Simulation summary

At the HSE06 band edges on the r2SCAN+rVV10 line-up level, a slab of Pca2_1 Hf₀.₅Zr₀.₅O₂(001) in contact on both sides with the Si face of short-circuited CoSi₂(001) electrodes (8 cation planes thick, ordered alloy, fluorite-type CoSi2 strained to fit the film, abrupt single-domain model, polarization counted from cubic fluorite, with 1/2 O added for each outermost cation at its top interface, polarized away from the top interface) (remark: this method missed its lab check; the electrode is strained by up to 5.1%) shows a Φn (P pointing away from the interface) of 2.99 eV, an electron Schottky barrier height with polarization pointing toward the interface of 2.12 eV, a hole Schottky barrier height with polarization pointing away from the interface of 2.75 eV and a depth of the valence-band maximum below the electrode Fermi level (P toward the interface) of 3.62 eV.
According to PBEsol with a finer k-mesh on r2SCAN+rVV10 geometries, a shorted capacitor of polar (Pca21) Hf0.5Zr0.5O2 (001) between Ti-ended TiN(111) electrodes (8 cation planes thick, ordered alloy, rock-salt TiN strained to fit the film, abrupt single-domain model, polarization counted from cubic fluorite, with 1/6 O removed for each outermost cation at its top interface, polarized away from the top interface) (remark: the same calculation in HSE06 missed its lab check; the film became distorted at an interface) has a Φn (P pointing away from the interface) of 0.76 eV and an electron Schottky barrier height with polarization pointing toward the interface of 0.30 eV.
At the HSE06 band edges on the r2SCAN+rVV10 line-up level, a shorted capacitor of wurtzite GaN (0001) between LaO-ended LaNiO3(001) electrodes (8 cation planes thick, cubic perovskite LaNiO3 strained to fit the film, single domain) (remark: this method missed its lab check; an electrode reconstructed; an interface reacted; in GaN, electron barriers came out too high and hole barriers too low) shows a Φn (P pointing away from the interface) of 1.89 eV, an electron Schottky barrier height with polarization pointing toward the interface of 0.97 eV, a hole Schottky barrier height with polarization pointing away from the interface of 1.38 eV and a depth of the valence-band maximum below the electrode Fermi level (P toward the interface) of 2.30 eV.
According to LDA on r2SCAN+rVV10 geometries, an MFM capacitor at V = 0 (film: Pca21 ZrO₂ (001), both electrodes: W (110)) (single-domain, abrupt, 8 cation planes, bcc W strained to the film, polarization zero at cubic fluorite, top interface: 1/2 O out and 1/2 N in per outermost cation, polarization pointing at the top interface) (remark: the same calculation in HSE06 missed its lab check) has a Φn (P pointing away from the interface) of 1.24 eV, an electron Schottky barrier height with polarization pointing toward the interface of 1.07 eV, a hole Schottky barrier height with polarization pointing away from the interface of 2.57 eV and a depth of the valence-band maximum below the electrode Fermi level (P toward the interface) of 2.75 eV.